DFT results

Task: estimate the LDA result for a 2D sheet of rhombohedral GeBi2Se2Te2 (space group R3m, rhombohedral) (1 ML).
Answer: computed band gap 0.37 eV

Task: estimate the vdW-DF2 result for monoclinic MoWSe3Te (space group C2/m, monoclinic).
Answer: computed band gap 0.71 eV